Computed values

Q: What does EAM (force field) give for the (11-20) surface of Co4Pd2Ni (R3m) (film 5.1 angstroms in thickness)?
A: The surface energy γ is 1.95 J/m².

Q: What does r2SCAN give for Nb12Al5SiC6 (P-62m)?
A: The calculated band gap is 0.00 eV.

Task: estimate the r2SCAN+D3(BJ) result for a sheet of ZrTeS4 (C2/m) (5 layers).
Answer: electron affinity χ 4.85 eV

Task: estimate the r2SCAN result for the (100) surface of Sr4PbS5 (I4/mmm) (film 6.3 angstroms in thickness).
Answer: electron affinity χ 3.50 eV

Q: What does PBEsol give for Ti substituting for V (site 2 of 2) in V2WMoSi8 (P2/m) (1 in 4)?
A: The ΔE_sub is 0.05 eV.

Q: What does PBEsol give for Ge substituting for Al (site 4 of 5) in TiCuAl5 (R3m) (1 in 20)?
A: The DOS near EF (about ±0.4 eV) is 0.583 states/eV per atom.

Task: estimate the PBEsol result for the (100) surface of Sc2In3GaN6 (C2/m) (film 14.4 angstroms in thickness).
Answer: vacuum work function 4.08 eV

Q: What does PBEsol give for the neutral point defect v_{Hf} in HfZrVS6 (R3) (36-atom supercell, referenced to the pure elements) (remark: doubtful: it includes the strain energy of another functional's geometry)?
A: The energy of formation is 6.48 eV.

Task: estimate the r2SCAN+rVV10 result for ordered MoTe1.25S0.75 (Cm).
Answer: atomic volume 23.5 Å^3/atom

Task: estimate the optB88-vdW result for the (001) surface of VPd2NiGe2 (P-4m2) (film 19.9 angstroms in thickness).
Answer: vacuum work function 4.74 eV

Q: What does PBEsol+DMFT give for rhombohedral perovskite LaNiO3?
A: The largest local d moment surviving at long times in the paramagnet is 0.570 μ_B and the max. d-shell μ_inst is 1.356 μ_B.

Task: estimate the r2SCAN+D3(BJ)-ATM result for the point defect Zn_{Cd} in ordered CdSnP0.5As1.5 (C2) (substituted fraction x = 1/8).
Answer: calculated largest energy gap near the Fermi level 0.227 eV and calculated energy gap between occupied and unoccupied states 0.227 eV